harmonic transition-state theory on optB88-vdW//rev-vdW-DF2 gives the reaction TiCpCl3* → TiCpCl2* + Cl* on Al-terminated Al3Ti(110) precovered with 17.1 H per nm² (1.4 nm² of surface per periodic cell) (remark: the same calculation in rev-vdW-DF2 missed its lab check on clean surfaces' barriers; the layer rearranges into a higher form than its reference, and a lower one may exist; the search may have missed a lower arrangement of the layer; any barrier to entering the layer is left out; may be too fast, as any rise to the separated fragments isn't counted) a log₁₀ of the reaction probability per gas-surface collision at 300 °C, without blocking by the layer of 0.0.
harmonic transition-state theory on rev-vdW-DF2 gives the reaction Ti(CH3)2Cp2* → Ti(CH2)(CH3)Cp2* + H* on Si-terminated C54-TiSi2(111) precovered with 5.5 I per nm² (1.82 nm² cell) (remark: this method missed its lab check on clean surfaces' barriers; the layer rearranges into a higher form than its reference, and a lower one may exist; may be too fast, as any rise to the separated fragments isn't counted) a log₁₀ of the reaction probability per gas-surface collision at 300 °C, without blocking by the layer of -12.4.
harmonic transition-state theory on r2SCAN+rVV10//rev-vdW-DF2 predicts that the loss of one H atom from adsorbed CH3OH to the Ir(111) surface, leaving CH3O* and H*, at a CH2CHCH2 precoverage of 2.9 per nm² (1.03 nm² of surface per periodic cell) (remark: the same calculation in rev-vdW-DF2 missed its lab check on clean surfaces' barriers; any barrier to entering the layer is left out) has a log₁₀ of the reaction probability per gas-surface collision at 300 °C, without blocking by the layer of -1.8.
harmonic transition-state theory on RPBE//rev-vdW-DF2 gives the reaction Cu(P(CH3)3)(Cp)* → Cu(Cp)* + P(CH3)3* on Al-terminated θ-CuAl2(001) precovered with 21.9 Cu per nm² (1.83 nm² cell) (remark: the layer has a lower arrangement that the search missed; the layer is metastable; may be too fast, as any rise to the separated fragments isn't counted) a log10 of the reactive sticking coefficient at 300 °C of -1.3.
harmonic transition-state theory on optB88-vdW//rev-vdW-DF2 predicts that the reaction Ru(CH2CHCH2)2(cod)* → Ru(cyclo[CCH2CH2CHCHCH2CH2CH])(CH2CHCH2)2* + H* on Ru(0001) precovered with 7.5 O per nm² (1.59 nm² cell, cod: 1,5-cyclooctadiene) (remark: the same calculation in rev-vdW-DF2 missed its lab check on clean surfaces' barriers; the barrier may be too high, as the path starts above the reactants' lowest state; any barrier to entering the layer is left out; may be too fast, as any rise to the separated fragments isn't counted) has a log₁₀ of the reaction probability per gas-surface collision at 300 °C, without blocking by the layer of -1.8.
harmonic transition-state theory on optB88-vdW//rev-vdW-DF2 predicts that the reaction RhH(CO)4* → RhH(CO)3* + CO* on Rh(111) precovered with 6.0 NH per nm² (1.01 nm² cell) (remark: the same calculation in rev-vdW-DF2 missed its lab check on clean surfaces' barriers; no saddle, as the path falls straight to the products; may be too fast, as any rise to the separated fragments isn't counted) has a log₁₀ of the reaction probability per gas-surface collision at 300 °C, without blocking by the layer of 0.0.
harmonic transition-state theory on rev-vdW-DF2 gives the reaction SiH3Cl* → SiH2Cl* + H* on Si-terminated PtSi(011) (axes b < a < c) precovered with 5.1 F per nm² (1.58 nm² cell) (remark: this method missed its lab check on clean surfaces' barriers; any barrier to entering the layer is left out) a log₁₀ of the reaction probability per gas-surface collision at 300 °C, without blocking by the layer of -6.6.
harmonic transition-state theory on r2SCAN+rVV10//rev-vdW-DF2 gives the reaction MoH2(EtCp)2* → MoH2(EtCp)* + (EtCp)* on Mo(110) precovered with 9.1 H per nm² (1.75 nm² cell) (remark: the same calculation in rev-vdW-DF2 missed its lab check on clean surfaces' barriers; only an estimate, as no saddle converged; may be too fast, as any rise to the separated fragments isn't counted) a log₁₀ of the reaction probability per gas-surface collision at 300 °C, without blocking by the layer of 0.0.
harmonic transition-state theory on RPBE//rev-vdW-DF2 predicts that the reaction SiH2Cl2* → SiHCl2* + H* on Si-terminated IrSi(011) (axes b < a < c) precovered with 5.1 F per nm² (1.57 nm² cell) (remark: any barrier to entering the layer is left out) has a log₁₀ of the reaction probability per gas-surface collision at 300 °C, without blocking by the layer of -8.7.
harmonic transition-state theory on rev-vdW-DF2 gives SiHCl3* dissociation into SiCl3* and H* on Si-terminated NbSi2(10-12) with 6.5 preadsorbed Br atoms per nm² (1.53 nm² of surface per periodic cell) (remark: this method missed its lab check on clean surfaces' barriers; the barrier may be too high, as the path starts above the reactants' lowest state; the surface itself rearranges; the layer rearranges into a higher form than its reference, and a lower one may exist; may be too fast, as any rise to the separated fragments isn't counted) a log₁₀ of the reaction probability per gas-surface collision at 300 °C, without blocking by the layer of -13.0.
harmonic transition-state theory on RPBE//rev-vdW-DF2 gives the reaction CoCp2* → Co(cyclo[CCHCHCHCH])(Cp)* + H* on Co/Si-terminated CoSi(100) precovered with 5.1 CH3 per nm² (1.56 nm² cell) (remark: any barrier to entering the layer is left out; may be too fast, as any rise to the separated fragments isn't counted) a log₁₀ of the reaction probability per gas-surface collision at 300 °C, without blocking by the layer of -14.5.
harmonic transition-state theory on r2SCAN+rVV10//rev-vdW-DF2 gives AlCl3* dissociation to AlCl2* and Cl* on the Al/Sc-terminated Al3Sc(111) surface with 10.3 preadsorbed Sc atoms per nm² (1.16 nm² of surface per periodic cell) (remark: the same calculation in rev-vdW-DF2 missed its lab check on clean surfaces' barriers; the surface itself rearranges; may include the slab's own magnetism; the program warned about an electronic state; may be too fast, as any rise to the separated fragments isn't counted) a log10 of the reactive sticking coefficient at 300 °C of 0.0.
harmonic transition-state theory on optB88-vdW//rev-vdW-DF2 gives Al(C2H5)3(ads) → Al(C2H5)2(ads) + C2H5(ads) on the Al-terminated (110) surface of Al3Ta at a C2H5 precoverage of 5.0 nm⁻² (1.4 nm² of surface per periodic cell) (remark: the same calculation in rev-vdW-DF2 missed its lab check on clean surfaces' barriers; the layer rearranges into a higher form than its reference, and a lower one may exist; no saddle, and the path may rise further; may be too fast, as any rise to the separated fragments isn't counted) a log₁₀ of the reaction probability per gas-surface collision at 300 °C, without blocking by the layer of -21.7.
harmonic transition-state theory on r2SCAN+rVV10//rev-vdW-DF2 gives the reaction Ni(EtCp)2* → Ni(EtCp)* + (EtCp)* on Ni/Si-terminated NiSi(111) precovered with 3.9 CH3 per nm² (1.54 nm² of surface per periodic cell) (remark: the same calculation in rev-vdW-DF2 missed its lab check on clean surfaces' barriers; a lower path may have been missed; any barrier to entering the layer is left out; DFT didn't follow the whole path; may be too fast, as any rise to the separated fragments isn't counted) a log₁₀ of the reaction probability per gas-surface collision at 300 °C, without blocking by the layer of -4.8.
harmonic transition-state theory on optB88-vdW//rev-vdW-DF2 gives the reaction SiH2Cl2* → SiH2Cl* + Cl* on Si-terminated TaSi2(10-12) precovered with 7.9 CH3 per nm² (1.53 nm² cell) (remark: the same calculation in rev-vdW-DF2 missed its lab check on clean surfaces' barriers; the layer has a lower arrangement that the search missed; the surface itself rearranges; the layer rearranges into a higher form than its reference, and a lower one may exist; the barrier may be far too high, as the top wasn't joined to the reactant; no saddle, as the path falls straight to the products; further bonds break past the saddle) a log₁₀ of the reaction probability per gas-surface collision at 300 °C, without blocking by the layer of -23.0.
harmonic transition-state theory on RPBE//rev-vdW-DF2 gives the reaction Ru(EtCp)2* → Ru(cyclo[C(CHCH3)CHCHCHCH])(EtCp)* + H* on Al-terminated RuAl(100) precovered with 6.2 CH3 per nm² (1.61 nm² of surface per periodic cell) (remark: may be too fast, as any rise to the separated fragments isn't counted) a log₁₀ of the reaction probability per gas-surface collision at 300 °C, without blocking by the layer of -30.5.
harmonic transition-state theory on optB88-vdW//rev-vdW-DF2 predicts that the reaction Ni(CO)4* → Ni(CO)3* + CO* on Ni-terminated δ-Ni2Si(100) (axes b < a < c) precovered with 22.9 Ni per nm² (1.05 nm² of surface per periodic cell) (remark: the same calculation in rev-vdW-DF2 missed its lab check on clean surfaces' barriers; may be too fast, as any rise to the separated fragments isn't counted) has a log10 of the reactive sticking coefficient at 300 °C of 0.0.
harmonic transition-state theory on RPBE//rev-vdW-DF2 gives the reaction Co(iPr-dad)2* → Co(iPr-dad)* + iPr-dad* on Si-terminated CoSi2(111) precovered with 16.1 Si per nm² (1.49 nm² cell, iPr-dad: 1,4-diisopropyl-1,4-diazabutadiene) (remark: the surface itself rearranges; only an estimate, as no saddle converged; may be too fast, as any rise to the separated fragments isn't counted) a log10 of the reactive sticking coefficient at 300 °C of -30.0.
harmonic transition-state theory on optB88-vdW//rev-vdW-DF2 predicts that the reaction Si2Cl6* → 2 SiCl3* on Si-terminated NiSi2(111) precovered with 5.2 CH2CHCH2 per nm² (1.15 nm² cell) (remark: the same calculation in rev-vdW-DF2 missed its lab check on clean surfaces' barriers; the layer has a lower arrangement that the search missed; the barrier may be too high, as the path starts above the reactants' lowest state; the surface itself rearranges; the layer rearranges into a higher form than its reference, and a lower one may exist; the search may have missed a lower arrangement of the layer; the barrier may be too low, as DFT didn't follow the whole path; may be too fast, as any rise to the separated fragments isn't counted) has a log₁₀ of the reaction probability per gas-surface collision at 300 °C, without blocking by the layer of -57.8.
harmonic transition-state theory on RPBE//rev-vdW-DF2 predicts that SiCl4* dissociation into SiCl3* and Cl* on Si-terminated Mo3Si(110) with 14.8 preadsorbed F atoms per nm² (1.35 nm² of surface per periodic cell) (remark: the layer has a lower arrangement that the search missed; the barrier may be too high, as the path starts above the reactants' lowest state; the surface itself rearranges; the layer rearranges into a higher form than its reference, and a lower one may exist; may include a further rebuilding of the surface; no saddle was found on the path) has a log₁₀ of the reaction probability per gas-surface collision at 300 °C, without blocking by the layer of -36.3.
harmonic transition-state theory on rev-vdW-DF2 gives the reaction AlH3(N(CH3)3)* → AlH3* + N(CH3)3* on Al-terminated γ-TiAl(110) precovered with 19.0 Ti per nm² (1.37 nm² cell) (remark: this method missed its lab check on clean surfaces' barriers; the surface itself rearranges; the layer rearranges into a lower form than its reference; may be too fast, as any rise to the separated fragments isn't counted) a log10 of the reactive sticking coefficient at 300 °C of 0.0.
harmonic transition-state theory on rev-vdW-DF2 predicts that the reaction Ni(dmap)2* → Ni(CH3N(CH3)CH2C(CH3)O)(dmap)* + H* on Al-terminated NiAl(100) (dmap: 1-dimethylamino-2-propoxide) (remark: this method missed its lab check on barriers; the barrier may be too low, as DFT didn't follow the whole path) has a log10 of the reactive sticking coefficient at 300 °C of 0.0.
harmonic transition-state theory on optB88-vdW//rev-vdW-DF2 gives bond scission in MoF5* giving MoF4* + F* on Si-terminated tetragonal MoSi2(112) after adsorption of an additional 16.9 Si atoms nm⁻² (1.24 nm² of surface per periodic cell) (remark: the same calculation in rev-vdW-DF2 missed its lab check on clean surfaces' barriers; the layer has a lower arrangement that the search missed; the surface itself rearranges; counts from the reactant's rearranged layer; no saddle, as the path falls straight to the products; may be too fast, as any rise to the separated fragments isn't counted) a log10 of the reactive sticking coefficient at 300 °C of 0.0.
harmonic transition-state theory on r2SCAN+rVV10//rev-vdW-DF2 gives the reaction SiH4* → SiH3* + H* on Si-terminated tetragonal WSi2(112) precovered with 8.0 Cl per nm² (1.24 nm² cell) (remark: the same calculation in rev-vdW-DF2 missed its lab check on clean surfaces' barriers; the layer has a lower arrangement that the search missed; the surface itself rearranges; counts from the reactant's rearranged layer; may include a further rebuilding of the surface) a log₁₀ of the reaction probability per gas-surface collision at 300 °C, without blocking by the layer of -15.1.